First-principles data

Crystal & Space group & Functional & Result & experimental value \\
\hline
trigonal NaW$_3$O$_9$ & P$\bar{3}$m1, no. 164 & r2SCAN meta-GGA & density ρ 7.13 g/cc; formation energy ΔE$_{cp}$ relative to the most competing phases 1 meV per atom; E$_{coh}$ per atom 6.22 eV/atom; density of states at the Fermi energy 0.13 per eV per atom & - \\
orthorhombic gallium(III) oxide (Ga$_2$O$_3$) & Pmn2$_1$, no. 31 & r2SCAN meta-GGA & density ρ 5.65 g/cc; E$_{coh}$ per atom 4.86 eV/atom & Ga2O3 (C2/m): cohesive energy 4.94 eV per atom (heats of formation); Ga2O3 (α (corundum), R-3c): density 6.4762 g/cm³ (297 K, X-ray density) \\
monoclinic CuInSi$_4$As$_4$ & P2/c, no. 13 & HSE06 hybrid DFT & density ρ 4.45 g/cc; formation energy ΔE$_{cp}$ relative to the most competing phases 75 meV per atom & - \\
monoclinic LiBeH$_3$ & C2, no. 5 & r2SCAN meta-GGA & density ρ 0.69 g/cc; formation energy ΔE$_{cp}$ relative to the most competing phases 12 meV per atom & - \\
orthorhombic Y$_2$B$_3$H & Cmcm, no. 63 & r2SCAN meta-GGA & density ρ 4.79 g/cc; E$_{coh}$ per atom 5.47 eV/atom; density of states at the Fermi energy 0.251 per eV per atom & - \\
hexagonal Ni$_2$SbTe$_2$ & P6$_3$/mmc, no. 194 & r2SCAN+rVV10 & density ρ 7.88 g/cc; formation energy ΔE$_{cp}$ relative to the most competing phases -29 meV per atom; E$_{coh}$ per atom 3.81 eV/atom; density of states at the Fermi energy 0.43 per eV per atom & - \\
hexagonal Rb$_3$In$_2$As$_3$ & P$\bar{6}$2m, no. 189 & r2SCAN+rVV10 & density ρ 4.27 g/cc; E$_{coh}$ per atom 2.63 eV/atom & - \\
hexagonal HfWSi & P$\bar{6}$2m, no. 189 & r2SCAN meta-GGA & density ρ 13.19 g/cc; formation energy ΔE$_{cp}$ relative to the most competing phases 118 meV per atom; E$_{coh}$ per atom 6.87 eV/atom; density of states at the Fermi energy 0.99 per eV per atom & - \\